DFT results

crystal  symmetry  system  method  substitution energy [eV]
trigonal Cu₂Al₃  P-3m1  rhodium incorporated on the copper sublattice, 1 in 18  r2SCAN  -2.70